## amorphous InGaZnO4 quenched at 3 K/ps, O atom (neighbours Ga at 1.94 Å (which has 5 O), In at 2.16 Å (5 O), In at 2.16 Å (6 O), Ga at 2.31 Å (5 O)), non-defective cell, melt-quench realization 1, spectrum broadened by 1 eV, photon energies calibrated using the experimental ZnO peak
r2SCAN with a full core hole results
remark: not checked against measurements; a learned potential made the glass
oxygen K-edge photoabsorption cross section at peak 1 of 3: 0.80 Mb
O K-edge XANES peak height (absolute cross section, 2nd of 3 peaks): 0.99 Mb
absolute height of the 3rd of 3 oxygen K-edge absorption peaks: 0.37 Mb